Calculated properties

Crystal & Symmetry & Theory & Remark & ΔEf [eV per atom] \\
\hline
Cd2AgCu3Ge2S2Te6 & P1, no. 1 & MACE-MPA-0 (machine-learned potential) & - & -0.24 \\
Cd3Mg2STe4 & R3m, no. 160 & HSE06 hybrid DFT & - & -0.81 \\
Al5PSbAs3 & Cm, no. 8 & DFT (PBEsol) & - & -0.38 \\
V3Se4 & P63/m, no. 176 & PET-OMat-S (machine-learned potential) & - & -0.73 \\
CdZn2BeSeTe3 & Cm, no. 8 & PET-OMAD-S (machine-learned potential) & - & -0.40 \\
Al3AgNi2 & P4/mmm, no. 123 & rev-vdW-DF2 & doubtful: it includes the strain energy of another functional's geometry & -0.47 \\
AlAgSeS & I212121, no. 24 & HSE06 hybrid DFT & - & -0.83 \\
CuIrO3 & C2/m, no. 12 & DFT (PBEsol) & - & -0.68 \\